- amorphous ternary oxide containing gallium and zinc in a mole ratio of 1 to 1, O atom (bonded to 2 Ga and 1 Zn; 3.38 Å from the defect) at interstitial H (charge -1; as H on metal; nearest metals Zn at 1.7 Å, Zn at 1.7 Å, Zn at 2.8 Å, Zn at 3.1 Å and Ga at 3.2 Å): HSE06 on r2SCAN geometries (remark: such values missed their lab check; a learned potential made the glass; usually not the lowest form at this charge) quadrupole coupling C_Q of ¹⁷O 5.67 MHz
- metathesis reaction RhF6 + Ga(CH3)3 → Rh(CH3)F5 + Ga(CH3)2F in the gas phase: transition-state theory with Eckart tunneling on ωB97M-V//ωB97X-D3(BJ) (remark: not checked against measurements; in ωB97M-V at 300 °C it's limited by collisions, so only an upper bound; one step's saddle wasn't found in DFT; overstated, as the saddle lies below the reactants; the pair may be trapped as a complex) log10 of the rate constant in cm³ molecule⁻¹ s⁻¹ (100 °C, high-pressure limit) -9.6, log10 of the rate constant in cm³ molecule⁻¹ s⁻¹ (200 °C, high-pressure limit) -9.5, log10 of the rate constant in cm³ molecule⁻¹ s⁻¹ (300 °C, high-pressure limit) -9.5, log10 of the rate constant in cm³ molecule⁻¹ s⁻¹ (400 °C, high-pressure limit) -9.5
- the reaction Al(CH3CH(CH2)CH3)2(EtCp)* → Al(CH3CH(CH2)CH3)2* + (EtCp)* on Al-terminated NiAl(100): harmonic transition-state theory on optB88-vdW//rev-vdW-DF2 (remark: the same calculation in rev-vdW-DF2 missed its lab check on barriers; a bond is so stretched that an adsorbate may be little more than its pieces; an adsorbate's ring lies on the surface, and has nearly left its metal; the path may not begin at the reactant's pose; further bonds break past the saddle) log10 of the forward rate constant in s⁻¹ (200 °C) 5.7, log10 of the forward rate constant in s⁻¹ (300 °C) 7.0, log10 of the forward rate constant in s⁻¹ (400 °C) 7.9
- N-terminated TiN(111) / ZrO2 (001) (monoclinic, space group P21/c) / N-terminated TiN(111) capacitor with shorted electrodes, 8 cation planes thick, clamped to the polar phase's lattice, twofold axis a along the polar phase's long axis, rock-salt TiN strained to fit the film, abrupt single-domain model, planes counted from an interface, mean of both sides: r2SCAN+rVV10 (remark: not checked against measurements; the film didn't stay uniform, so its phase and any polarization are only the starting ones; an electrode reconstructed) mean cation Bader charge in cation plane 1 2.62 e, mean cation Bader charge in cation plane 2 2.67 e, mean cation Bader charge in cation plane 3 2.67 e, mean cation Bader charge in cation plane 4 2.67 e
- In at the Σ11 (113)[1-10] symmetric tilt grain boundary in bcc Mo, substituting on the most compressed Mo site, one solute atom per 0.99 nm²: r²SCAN (remark: this method missed its lab check) segregation energy from a substitutional site in bulk Mo (negative if bound) -0.11 eV
- sinoite (disilicon dinitride oxide), silicon-site nickel, net spin moment: 3 μB for charge -1, 2 μB for charge -2: r²SCAN (remark: this method missed its lab check) transition level above valence band (-1/-2) 3.06 eV, transition level below conduction band (-1/-2) 2.57 eV
- a-In–Ga–Zn–O with cation ratio In:Ga:Zn = 1:3:6, Ga atom (bonded to 4 O; 2.73 Å from the defect) at interstitial H (charge +1; as a hydroxyl; nearest metals Zn at 2.5 Å, Ga at 2.7 Å, In at 2.8 Å, Zn at 3.0 Å and Zn at 3.1 Å): LAK on r2SCAN geometries (remark: such values missed their lab check; a learned potential made the glass) quadrupole coupling C_Q of ⁷¹Ga 12.5 MHz
- diffusion of the pair of substitutional S and a vacancy on Si sites along the Σ5 (310)[001] symmetric tilt grain boundary in fluorite NiSi2: GGA-PBEsol (remark: not checked against measurements) segregation energy from the same defect in bulk NiSi2 (negative if bound) -0.93 eV
- hydroxyl-terminated α-Al2O3(0001) (15.3 μ-OH/nm²), gain peak (mostly the O-H stretch of hydrogen-bonded OH bonded to two Al; the higher in wavenumber of 2 such) in the infrared difference spectrum (after less before, reacting groups only, field normal to the surface, 20 cm-1 line width) of the step O-H* + SiPh(OMe)3 → O-SiPh(OMe)2* + MeOH, in-plane cell area of 1.4 nm²: r2SCAN+rVV10 (remark: such values missed their lab check in r2SCAN+rVV10; the product may have lower forms) harmonic wavenumber 3772 cm-1
- intermediate species in the vapor-phase ligand exchange of RhCl(CO)2 with SiF4 producing RhF(CO)2 and SiClF3, spin singlet, original and newly formed bonds coexisting: PBE0-D3(BJ)//ωB97X-D3(BJ) (remark: not checked against measurements) enthalpy at 298 K relative to the separated reactants -2.0 kJ/mol
- hafnium dioxide (Pca21, orthorhombic), hafnium-site scandium next to hafnium-site silicon, C1 geometry, q = -2: RPBE at r2SCAN's lattice mean distance from Si to 3 O neighbours (for the defect's Si) 1.712 Å
- amorphous Al2O3 layer on a bixbyite-structured In2O3(001) substrate, added Mg atom (bonded to 5 O at 2.10 to 2.22 Å and 1 H at 2.14 Å; 3.7 Å into the bixbyite In2O3 from the interface) at Mg on In's site with added H (charge 0; 3.8 Å into the bixbyite In2O3 from the interface) in a stack: HSE06 ΔSCF (remark: atoms' shifts narrowly missed their lab check; one small model of the interface) core-level Mg 2p binding energy (from the valence band maximum of bixbyite In2O3, calibrated to one measured line) 47.16 eV